Computed values

reaction TiCpCl3(g) + 21/2 SiH2Cl2(g) → TiSi2(s) + CpH(g) + 7 SiHCl3(g) + 3/2 SiCl2(g) + 13/2 H2(g) / rev-vdW-DF2 (remark: this method missed its lab check, putting depositions too far uphill) / ΔE_rxn (electronic) 2.25 eV / Gibbs reaction energy at 200 °C, all gases at 1 bar each -0.18 eV / Gibbs reaction energy at 300 °C, all gases at 1 bar each -0.62 eV / Gibbs reaction energy at 400 °C, all gases at 1 bar each -1.07 eV
cubic Sc2O3 (space group Ia-3), W on Sc's site, on the 8a site with 6 O neighbours at a mean 2.12 Å / HSE06 / shortest W–O bond length, q = 0 2.13 Å / W displacement from the ideal lattice site, charge state 0 0.00 Å / shortest W–O bond length, q = -1 2.12 Å / W displacement from the ideal lattice site, charge state -1 0.23 Å
the reaction Me-amd* + CH3OH* → HMe-amd* + CH3O* on Ru(10-15), HMe-amd: N,N'-dimethylacetamidine, Me-amd: N,N'-dimethylacetamidinate / rev-vdW-DF2 (remark: this method missed its lab check; no saddle, as the path falls straight to the products) / barrier along the proposed path, relative to the separately adsorbed reactants 0.36 eV
an O vacancy near the interface of SiO2 on Si0.75Ge0.25(110) strained to Si, 3.4 Å into the amorphous SiO2 from interface 2, at a site bonded to 2 Si / HSE06 (remark: one site in one model; this method missed its lab check) / 29Si isotropic hyperfine interaction at the main spin-bearing atom, charge state +1 -1074.9 MHz
GaInO₄Zn (space group #10), Li_Zn center, with its cations ordered, in its lowest form at each charge / r²SCAN (remark: not checked against measurements) / lowest principal value of the elastic dipole tensor for q = -1, EF = E_VBM (positive = expansive) -6.9 eV / P2 (principal elastic dipole components ordered P1 ≤ P2 ≤ P3, positive = expansive), q = -1, EF = E_VBM -2.4 eV / largest principal value of the elastic dipole tensor in charge state -1 with the Fermi level at the VBM (positive for lattice expansion) -1.3 eV
Ru_3 on clean ZrN(100), lowest heaped or upright form / r2SCAN+rVV10 (remark: the program warned about an electronic state) / shortest intracluster Ru–Ru distance 2.35 Å / shortest distance to a surface N atom 2.01 Å / net atomic charge summed over the cluster, Bader method -1.42 e / Hirshfeld-partitioned net spin moment on the supported cluster 3.0 Bohr magnetons / adhesion energy relative to the free cluster frozen in its supported geometry (positive = bound) 7.96 eV
pristine W(110), H2 adsorbed on a full inhibitor layer of butanal (bound by butanal → C4H7O* + ½ H2; 4.0 per nm²), 1.48 nm² cell, gas at 10 Pa / transition-state theory on rev-vdW-DF2//r2SCAN+rVV10 (remark: r2SCAN+rVV10 missed its lab check on layers' densities and losses) / log10 of the equilibrium fractional coverage by the intact molecule at 250 °C, ignoring reactions -8.3
AlRu (space group #221), Mn diffusion by exchange with a vacancy, on Ru's site, paired with a vacancy of Ru / r²SCAN / net Bader charge of the Mn atom in the transition state 0.13 e / magnetic moment of Mn at the transition state 3.48 Bohr magnetons / defect relaxation volume in the saddle-point configuration 4.1 Å3 / shortest Mn–Al separation in the transition-state geometry 2.65 Å / shortest Mn–Ru separation in the transition-state geometry 2.84 Å
amorphous Si₃N₄ with 4.3 NH₂ and 4.3 NH per 100 Å² of surface, reaction [C4H7O2]* + Mo(CO)6 → [C4H7O2]Mo(CO)5* + CO at a full inhibitor layer of butanoic acid (bound by nPrCOOH + NH2* → C4H7O2* + NH3; 4.3 per nm²), less one molecule per cell,, 1.16 nm² cell / ωB97M-V//r2SCAN+rVV10 (remark: not checked against measurements; its edge-sharing tetrahedra may be unusually reactive; one patch of a glass that a learned potential made; the slab has a lower form) / ETS relative to the separated reactants 0.65 eV / transition-state energy relative to the adsorbed state 1.34 eV / reaction energy before product desorption, relative to the separated reactants 0.21 eV / energy of the separated products relative to the separated reactants 0.33 eV
the aqueous equilibrium [In(NH3)5(H2O)]³⁺ + NH3 ⇌ [In(NH3)6]³⁺ + H2O / r2SCAN-D4/SMD//B3LYP-D4 with no outer waters (remark: the same calculation in ωB97M-V/SMD missed its lab check; the method's mean absolute error on like measurements is 8.8 log units) / log10 K_assoc at T = 25 °C 4.4
cleavage of the Si–O bond by aqueous NH₂O⁻ in the Si(OH)₂F-OSi(OH)₃ cluster model of SiO₂, 3 further explicit waters, etchant at 1 mol/L, associative path / LC-ωPBE-D3(BJ)/SMD//B3LYP-D4 (remark: this method missed its lab check) / free energy of activation ΔG_act (25 °C, max. rise from reactants or any prior minimum) 62.7 kJ/mol / log10(k_Eyring/s⁻¹) per bond at 25 °C with 1 mol/L etchant 1.8
Si(110) with all other surface sites terminated by H, reaction Si3H8(g) → Si3H7* + H* (dissociative adsorption) at two bonded surface atoms (bare Si and bare Si), 1.25 nm² cell / r2SCAN+rVV10 (remark: so low a frequency is only rough) / lower limit for the imaginary reaction-coordinate frequency of the activated complex 141 1/cm
α-quartz O₂Si, P_Si–Ge_Si pair, charge +1, C1 symmetry / HSE06 at r2SCAN's lattice / mean separation of the defect's phosphorus atom from 4 neighbouring oxygen atoms 1.529 Å
In₂O₃:Sn (Ia-3, [Sn] = 4.8×10²⁰ cm⁻³, 1.56% of In sites), periodic array of neutral dopants, site beside 6 O, at the undoped r2SCAN lattice, site symmetry -3, no spin-orbit coupling / LAK on r2SCAN geometries (remark: not checked against measurements; another form is close in energy, and other methods may prefer it) / Fermi level position above the CBM (pristine host, same electron density, compensating jellium) 0.814 eV
Al(N(CH₃)₂)(Me-amd) dissociation to Al(N(CH₃)₂) + Me-amd on Al₃Sc(111) (Al/Sc-terminated, all species adsorbed), Me-amd: N,N'-dimethylacetamidinate / harmonic transition-state theory on r2SCAN+rVV10//rev-vdW-DF2 (remark: the same calculation in rev-vdW-DF2 missed its lab check on barriers; DFT didn't follow the whole path) / log10(kf/s⁻¹) at 200 °C -0.8 / log10(kf/s⁻¹) at 300 °C 1.3 / log10(kf/s⁻¹) at 400 °C 2.7 / log10 of the reverse rate coefficient in s⁻¹ per surface site at 300 °C, for unit coverages of the reacting species 5.3
NiSi₂ (space group #225), H atoms dispersed at random in the lattice interstices, 5.8 per 100 lattice sites / PBEsol / typical nearest-neighbour H–H separation 3.75 Å / typical distance d(H–Ni) to the closest Ni atom 2.68 Å / typical distance d(H–Si) to the closest Si atom 1.84 Å / typical nearest-neighbour Ni–Ni separation 3.75 Å / typical distance d(Ni–Si) to the closest Si atom 2.31 Å / typical nearest-neighbour Si–Si separation 2.65 Å
dissociative electron ionisation of an isolated TiF₂(NH₃) molecule into TiF(NH₃)⁺, atomic fluorine and 2 outgoing electrons / PBE0-D3(BJ)//ωB97X-D3(BJ) (remark: not checked against measurements) / minimum energy thermochemically required for the reaction at 0 K 12.35 eV
pristine Mo(110), reaction Hhfac → hfac* + H* (by O-H scission; Hhfac = hexafluoroacetylacetone (enol)), 1.12 nm² cell, gas at 10 Pa / transition-state theory on optB88-vdW//r2SCAN+rVV10 (remark: r2SCAN+rVV10 missed its lab check on sticking probabilities; a lower path may exist; with estimated vibrations) / log10 of the net rate per site in s⁻¹ at 150 °C, ignoring competing reactions 4.1 / log10 of the net rate per site in s⁻¹ at 250 °C, ignoring competing reactions 4.2 / log10 of the net rate per site in s⁻¹ at 350 °C, ignoring competing reactions 4.2 / log10 of the net rate per site in s⁻¹ at 450 °C, ignoring competing reactions 4.1
hydrolysis of the Ge–Si bond in the SiGe cluster model GeH(OH)₂-SiH₃ by H2O in aqueous solution, 3 further explicit waters, in pure water, direct path with no adduct / LC-ωPBE-D3(BJ)/SMD//B3LYP-D4 (remark: this method missed its lab check; ωB97M-V's barriers for Ge and SiGe are far above those from measured etch rates) / free energy of activation ΔG_act (25 °C, max. rise from reactants or any prior minimum) 176.5 kJ/mol / log10 k (Eyring, per bond, k in s⁻¹, 25 °C, pure water) -18.1
gas-phase electron-impact dissociative ionization SnCl₂(CO) + e⁻ → Cl⁺ + SnCl(CO) + 2e⁻ / ωB97M-V//ωB97X-D3(BJ) (remark: not checked against measurements) / minimum energy thermochemically required for the reaction at 0 K 16.92 eV
RhSi (space group #62), Oᵢ center, under 1 bar of O2, if no compound forms / r²SCAN (remark: not checked against measurements) / log10 of the equilibrium concentration of dissolved O in atoms per host atom at 100 °C -8.6 / log10 of the equilibrium concentration of dissolved O in atoms per host atom at 400 °C -7.0 / log10 of the equilibrium concentration of dissolved O in atoms per host atom at 800 °C -6.1
dissociative electron ionisation of an isolated Ru(C₂H₄)(CO) molecule into Ru(CO)⁺, neutral C₂H₄ and 2 outgoing electrons / CCSD(T)//ωB97X-D3(BJ) (remark: not checked against measurements; some of this molecule's thresholds have a large triples correction; a ground state's spin is unsure) / minimum energy thermochemically required for the reaction at 0 K 9.17 eV
amorphous Al2O3 with 7.2 OH per nm², inhibitor layer of tris(dimethylamino)(methyl)silane (bound by SiMe(NMe2)3 + H* → SiC5H15N2* + C2H7N), 1.11 nm² cell / HSE06-D3(BJ)//r2SCAN+rVV10 (remark: r2SCAN+rVV10 missed its lab check on layers' densities and losses; one patch of a glass that a learned potential made; the slab has a lower form) / reaction energy per molecule for raising the grafting density from 0 to 0.9 nm⁻² -1.61 eV
nitrogen vacancy located in the (21-30) 180° domain wall of wurtzite-structure AlN, an IDB* with a kink every 2½ cells, whose step moves those kinks, charge +1, one defect per 123 Å² of wall / LDA on r2SCAN+rVV10 geometries (remark: not checked against measurements; uncorrected for its images' field, which can attract the wall) / ΔE‡ of the domain-wall step through the defect, easier direction 0.808 eV / ΔE‡ of the domain-wall step through the defect, harder direction 0.812 eV / overall DW propagation barrier across the defect site (easier direction) 1.670 eV / overall DW propagation barrier across the defect site (harder direction) 1.670 eV
Mo(110)/a-Al₂O₃/Mo(110) stack with 6.2 extra O atoms per nm², Mo atom (bonded to 1 O at 2.14 Å, 8 Mo at 2.64 to 3.17 Å and 1 Nb at 3.13 Å; bonded to the added Nb; in the electrode's outer plane) at Nb on Al's site (2.1 Å into the amorphous Al2O3 from the electrode's outer plane) in a stack / LAK ΔSCF on r2SCAN geometries (remark: atoms' shifts narrowly missed their lab check; one small model of the interface; the stack has a lower, rebuilt form) / Mo 3d BE shift vs. the same atom without the defect -0.11 eV
Cu (space group #225), under a constant hydrostatic tension of 2 GPa, in tension along [111], other stresses relaxed, stress and strain counted from the hydrostatic state / r²SCAN / ε_trans (⊥ load, ⊥ [1-10]) at ε_axial = +1% -0.2 % / ε_trans (⊥ load, ⊥ [1-10]) at ε_axial = +2.5% -0.6 % / ε_trans (⊥ load, ⊥ [1-10]) at ε_axial = +5% -1.1 % / ε_trans (⊥ load, ⊥ [1-10]) at ε_axial = +7.5% -1.5 % / ε_trans (⊥ load, ⊥ [1-10]) at ε_axial = +10% -1.8 %
polar orthorhombic HfO₂ (space group #29), Si_Hf center, charge +1, spin 1/2, about C1 symmetry, nucleus: O with 1 Si at 1.78 Å and 2 Hf at 2.48 to 2.72 Å, with the most spin / HSE06 (remark: the electron may be partly the host's own) / net p-electron spin within the atom's projector augmented-wave sphere 0.604 electrons
Al (space group #225), Hᵢ center, most stable site, H taken from H2 gas / r2SCAN+rVV10 on rescaled r2SCAN geometries / energy of solution ΔE_sol (ZPE not included) 0.81 eV / solution energy including r2SCAN zero-point energy 0.85 eV
amorphous InZnO_x (In/Zn = 2/1), O atom (neighbours Zn at 1.93 Å (which has 4 O), In at 2.10 Å (5 O), In at 2.11 Å (4 O); 2.45 Å from the defect) at interstitial H (charge -1; as H on metal; nearest metals Zn at 1.7 Å, In at 2.0 Å, Zn at 2.7 Å, In at 2.8 Å and In at 3.2 Å) / HSE06 ΔSCF on r2SCAN geometries (remark: not checked against measurements; a learned potential made the glass; usually not the lowest form at this charge; without the cell's charged background, about 0.2 eV higher per unit of positive charge) / oxygen 1s core-level binding energy minus its mean value in the film without defects -0.38 eV
nitrogen substituting for oxygen in amorphous indium gallium oxide with In:Ga = 1:2, at an O site originally bonded to Ga at 1.85 Å, In at 2.12 Å, In at 2.19 Å, Ga at 2.21 Å / HISS (remark: a learned potential made the glass; not checked against measurements, and a related check on crystals missed; a single hole may be bound too weakly; one site in one model; a lower form of another sort isn't counted) / effective electron–electron correlation energy U -3.10 eV
amorphous-phase Ta₂O₅, reaction Ta-O + H2O → Ta-OH + H-O of one molecule with one Ta-O bond, lowest found in a search over such bonds / r2SCAN on r2SCAN+rVV10 geometries (remark: barely checked against measurements; a learned potential made the glass; probably about 0.2 eV too low, to judge by coupled cluster on molecules; the search is unsure in glasses with a metal; the attacked bond doesn't fully break) / transition state energy ETS (referenced to the free gas and pristine glass) -0.17 eV
ZrO₂:Sr (Pca2₁, 6.25% cation-site substitution, 3.12% of O sites vacant for charge balance), (111) film at -2% biaxial strain, one quasi-random Zr30Sr2O62 cell, single domain, axis 1 the long one and 3 along the polarization as counted from fluorite / r²SCAN (remark: not checked against measurements; functionals disagree widely) / clamped-film piezoelectric coefficient d33,f along the film normal -6.52 pm/V